r2SCAN meta-GGA gives V-doped 4H-SiC (P6₃mc, 1.56% of Si sites substituted, 7.6×10²⁰ cm⁻³) (uncharged dopants in a regular array, each on a quasi-cubic site next to 4 carbon atoms, r2SCAN lattice as before doping, mirror-only site symmetry, SOC ignored) (remark: not checked against measurements; another form is close in energy, and other methods may prefer it) a mean energy of the majority-spin V d level in the conduction band (above the valence band edge) of 2.83 eV, a bottom of the majority-spin V d level in the conduction band (above the valence band edge) of 2.46 eV, a top of the majority-spin V d level in the conduction band (above the valence band edge) of 3.58 eV, a filling of the majority-spin V d level in the conduction band of 0.0 % and a share on V of the majority-spin V d level in the conduction band of 51 %.